disordered RuO2 layer on Ru(0001), with 3.8 OH per nm² (a model of ruthenium's native oxide) versus methylated amorphous SiO2 (a model of SiOCH), with 2.8 Si-CH3 and 1.4 OH per nm², initial uptake of bis(ethylcyclopentadienyl)ruthenium with no inhibitor, precursor pressure of 10 Pa by transition-state theory on r2SCAN+rVV10 (no better than guessing on published processes) (remark: this method missed its lab check on sticking probabilities; first steps on ideal surfaces, not a film's selectivity; one patch of a glass that a learned potential made; the limits are for a further step that takes 1 s or no time; the slab may have a lower form; this approach missed its lab check on selectivity; uptake on SiOCH may be too high; uptake on oxidised Ru is rough) -> lower-bound estimate of the decadic logarithm of the uptake-rate ratio of oxidised Ru to SiOCH at 150 °C 18.7, lower-bound estimate of the decadic logarithm of the uptake-rate ratio of oxidised Ru to SiOCH at 350 °C 12.0, upper end of the estimated range of log10 of the oxidized Ru to SiOCH uptake rate ratio at 150 °C 22.7, upper end of the estimated range of log10 of the oxidized Ru to SiOCH uptake rate ratio at 350 °C 14.4